Computed values

At the ωB97X-D3(BJ) level, the reactant complex of the gas-phase reaction HfI4 + Si(OOH)(OSiH3)3 → Hf(OOSi(OSiH3)3)I3 + HI (singlet; second reactant: a molecular model of a hydroperoxide; surface modeled: silica) shows a hydrogen–iodine distance for the bond that the reaction forms of 2.52 Å and a Mayer bond order of the new H–I bond made by the reaction of 0.10.
At the ωB97X-D3(BJ) level, the reactant complex of the gas-phase protolysis HfI4 + CH3OH → Hf(CH3O)I3 + HI (singlet) shows a hydrogen–iodine distance for the bond that the reaction forms of 2.77 Å and a Mayer bond order of the new H–I bond made by the reaction of 0.04.
According to ωB97X-D3(BJ), the first-order saddle point on the gas-phase reaction path from HfI4 + Si(OH)(CH3)(OSiH3)2 to Hf(OSi(CH3)(OSiH3)2)I3 + HI (singlet path; second reactant: a molecular model of a silanol beside a methyl; surface modeled: a low-k organosilicate) (remark: another of the model's groups binds in the highest saddle, which may lie too low) has a length of the forming H–I bond of 1.70 Å and a Mayer's bond order for the nascent hydrogen-iodine bond of 0.75.
According to ωB97X-D3(BJ), the gas-phase reaction HfI4 + HOSiH2OSiH2OH → Hf(OSiH2OSiH2OH)I3 + HI (second reactant: a molecular model of a pair of neighbouring silanols; surface modeled: silica) has a length of the newly formed H–I bond in the second product of 1.61 Å and a H-I Mayer BO (bond formed, product 2) of 0.99.
According to ωB97X-D3(BJ), the HfI4···SiH3OH reactant complex on the gas-phase pathway to Hf(OSiH3)I3 + HI (singlet; second reactant: a molecular model of a lone silanol, in its smallest model; surface modeled: silica) has a hydrogen–iodine distance for the bond that the reaction forms of 2.76 Å and a Mayer bond order of the new H–I bond made by the reaction of 0.04.
According to ωB97X-D3(BJ), an intermediate of the proton-transfer (protolysis) reaction TaI5 + N2H4 → Ta(NH2NH)I4 + HI in the gas phase (singlet, whose only reacting bonds are the old H-N and the new Ta-N) has a hydrogen–iodine distance for the bond that the reaction forms of 2.36 Å and a Mayer bond order of the new H–I bond made by the reaction of 0.27.
At the ωB97X-D3(BJ) level, the reactant complex for HfI4 + Si(NH2)4 → Hf(NHSi(NH2)3)I3 + HI in the gas phase (singlet; second reactant: a molecular model of an amino group; surface modeled: silicon nitride) shows a hydrogen–iodine distance for the bond that the reaction forms of 3.04 Å and a Mayer bond order of the new H–I bond made by the reaction of 0.00.
According to ωB97X-D3(BJ), the reactant complex of the gas-phase protolysis TaI5 + HCOOH → Ta(HCOO)I4 + HI (singlet) has a hydrogen–iodine distance for the bond that the reaction forms of 2.42 Å and a Mayer bond order of the new H–I bond made by the reaction of 0.15.
At the ωB97X-D3(BJ) level, the reactant complex of the gas-phase protolysis MoO2I2 + N2H4 → MoO2(NH2NH)I + HI (singlet) shows a hydrogen–iodine distance for the bond that the reaction forms of 2.87 Å and a Mayer bond order of the new H–I bond made by the reaction of 0.00.
At the ωB97X-D3(BJ) level, the reactant complex for HfI4 + SiH(OSiH3)3 → Hf(Si(OSiH3)3)I3 + HI in the gas phase (singlet; second reactant: a molecular model of a hydride; surface modeled: silica) shows a hydrogen–iodine distance for the bond that the reaction forms of 3.25 Å and a Mayer bond order of the new H–I bond made by the reaction of 0.00.